Computed values

compound	space group	theory	interband part of Im ε(ω) at a photon energy of 0.5 eV	interband part of Im ε(ω) at a photon energy of 0.75 eV	interband part of Im ε(ω) at a photon energy of 1 eV	interband part of Im ε(ω) at a photon energy of 1.25 eV	interband part of Im ε(ω) at a photon energy of 1.5 eV	interband part of Im ε(ω) at a photon energy of 2 eV
Ag2CuSiTe4	I-4	r²SCAN+rVV10	20	9.3	4.7	2.8	1.3	3.9
Y3GeTe2	C2/m, no. 12	r²SCAN+rVV10	1.2	0.98	1.2	1.5	4.0	8.8